Calculated properties

| crystal | system | functional | remark | change in work function on coating [eV] |
|---|---|---|---|---|
| bare Cu(111) | ordered monolayer of the alcohol C18H38O (R-OH → RO* + ½ H2, R = octadecyl), 3.64 molecules per nm², 1 per cell | r2SCAN+rVV10 on rev-vdW-DF2 geometries | this kind of calculation missed its lab check; such changes were mostly too negative | -1.55 |
| bare W(110) substrate | ordered monolayer of the thiol C7H8S (R-SH → RS* + ½ H2, R = benzyl), areal density 4.72 nm⁻², 2-molecule supercell | rev-vdW-DF2 | this kind of calculation missed its lab check; such changes were mostly too negative | -1.60 |